First-principles data

compound & space group & system & functional & result \\
\hline
MgTaNb2S6 & C2221 & no spin & r2SCAN+rVV10 & calculated band gap 0.00 eV \\
GeSSe$_{3}$ & P1, #1 & - & r2SCAN+rVV10 & magnetic moment 0.00 μB/atom \\
ThC & P-3m1 & - & derived from the RPA on the volume (on r2SCAN's orbitals) & mass of Th per volume by the RPA 10.09 g/cm³ \\
GeMoO$_{4}$ & P2$_{1}$, #4 & - & DFT-r2SCAN & formation energy -1.95 eV/atom \\